DFT (r2SCAN) run on ordered Zr0.5Ti0.5N in P4/mmm, tetragonal finished: density of states within about 0.2 eV of the Fermi energy = 0.411 states/eV per atom, avg. Fermi velocity v_F = 7.440 10⁵ m/s
DFT (r2SCAN) run on ZrVSe4 in P4/mmm, tetragonal (remark: doubtful) finished: density of states within about 0.2 eV of the Fermi energy = 0.234 states/eV per atom, spin polarization near the Fermi level = -3.15 %
r2SCAN+rVV10 run on TaWS3Te in P3m1, trigonal finished: density of states within about 0.2 eV of the Fermi energy = 0.428 states/eV per atom
DFT-LDA run on anti-CdI2-type ditantalum carbide finished: density of states within about 0.2 eV of the Fermi energy = 0.243 states/eV per atom
DFT (PBEsol) run on Zr2Ti2VN5 in R-3m, -0.8% biaxial strain in the (0001) plane finished: density of states within about 0.2 eV of the Fermi energy = 0.450 states/eV per atom, energy relative to the unstrained structure = 1.953 meV atom⁻¹, average in-plane stress (tensile positive) = -3.929 GPa
DFT (PBEsol) run on LaIrGe3 in I4mm, tetragonal finished: density of states within about 0.2 eV of the Fermi energy = 0.293 states/eV per atom
DFT (PBEsol) run on Co3Pt2Pd in P4/mmm, tetragonal, +1.6% [110] uniaxial strain, lateral dimensions fixed finished: density of states within about 0.2 eV of the Fermi energy = 1.186 states/eV per atom, spin polarization near the Fermi level = -69.70 %, largest local magnetic moment (spin contribution) = 1.867 μ_B, uniaxial tensile stress (negative in compression) = 5.406 GPa
WC run on HfWSi4 in F222 finished: density of states within about 0.2 eV of the Fermi energy = 0.265 states/eV per atom
DFT (PBE) run on Hf4CN3 in Pm-3m finished: density of states within about 0.2 eV of the Fermi energy = 0.265 states/eV per atom
DFT (PBE) run on HfTiNb2N4 in P2/m, monoclinic finished: density of states within about 0.2 eV of the Fermi energy = 0.419 states/eV per atom
RPBE run on Fe4Co in Fmmm, orthorhombic, +6.75% [100]/[010] shear strain finished: density of states within about 0.2 eV of the Fermi energy = 0.759 states/eV per atom, spin polarization near the Fermi level = 0.91 %, largest local magnetic moment (spin contribution) = 2.449 μ_B
DFT (r2SCAN) run on HfVB2 in Pmn2_1, orthorhombic, constrained to the HfTiB2 lattice finished: density of states within about 0.2 eV of the Fermi energy = 0.415 states/eV per atom
rSCAN run on TaWCo6 in P-6m2 finished: density of states within about 0.2 eV of the Fermi energy = 0.870 states/eV per atom
DFT (PBEsol) run on Ta2VN3 in P-6, hexagonal (remark: doubtful) finished: density of states within about 0.2 eV of the Fermi energy = 0.187 states/eV per atom
DFT (PBE) run on NbPtSi2 in P2_1/m, monoclinic, at 6 GPa finished: density of states within about 0.2 eV of the Fermi energy = 0.410 states/eV per atom
RPBE run on Li2AuGe in F-43m, cubic, uniaxial strain ε = -0.8% along [001] finished: density of states within about 0.2 eV of the Fermi energy = 0.255 states/eV per atom, avg. Fermi velocity v_F = 9.755 10⁵ m/s
PBE+D4 run on LuTl3 in Pm-3m, cubic (remark: doubtful) finished: density of states within about 0.2 eV of the Fermi energy = 0.495 states/eV per atom
r2SCAN+rVV10 run on fcc Ir in Fm-3m finished: density of states within about 0.2 eV of the Fermi energy = 0.884 states/eV per atom, avg. Fermi velocity v_F = 8.097 10⁵ m/s, modulus of rigidity (Hill average) = 241.2 GPa, aggregate Young's modulus Y (VRH) = 599.5 GPa, second-order elastic constant C11 = 645.5 GPa, second-order elastic constant C12 = 259.5 GPa; vs expt.: shear modulus 210 GPa (fcc), Young's modulus 530 GPa (fcc, approximate), C11 600 GPa (fcc, 298 K, adiabatic), C12 242 GPa (fcc, 298 K)
DFT-LDA run on Co4NiIrCu2 in P2/m finished: density of states within about 0.2 eV of the Fermi energy = 1.326 states/eV per atom, spin polarization near the Fermi level = -47.77 %, largest local magnetic moment (spin contribution) = 1.520 μ_B
DFT (PBEsol) run on hcp indium metal in P6_3/mmc, hexagonal, relaxed from hcp finished: density of states within about 0.2 eV of the Fermi energy = 0.470 states/eV per atom, modulus of rigidity (Hill average) = 3.15 GPa, aggregate Young's modulus Y (VRH) = 9.24 GPa, total energy with respect to the body-centered cubic phase = -5.06 meV atom⁻¹, isotropic Poisson ratio (VRH) = 0.465, longitudinal sound speed in the polycrystalline material = 2.544 km/s; vs expt.: In (A6, I4/mmm): shear modulus 3.68 GPa; In (I4/mmm): Young's modulus 10.7 GPa (298 K), longitudinal speed of sound 2.46 km/s (298 K); In (tetragonal): Poisson's ratio 0.45 (polycrystal, derived from measured elastic moduli)
DFT (PBEsol) run on Mo2PtNi in P2/m, monoclinic finished: density of states within about 0.2 eV of the Fermi energy = 1.040 states/eV per atom, avg. Fermi velocity v_F = 4.416 10⁵ m/s
DFT (r2SCAN) run on PbSnO2Se in P4/mmm, tetragonal (remark: doubtful) finished: density of states within about 0.2 eV of the Fermi energy = 0.077 states/eV per atom
DFT (PBE) run on Nb4AlN5 in C2/m, -1% biaxial strain in the (100) plane finished: density of states within about 0.2 eV of the Fermi energy = 0.347 states/eV per atom, average in-plane stress (tensile positive) = -3.410 GPa
DFT (PBEsol) run on CuTlAl in Fmmm, orthorhombic finished: density of states within about 0.2 eV of the Fermi energy = 0.374 states/eV per atom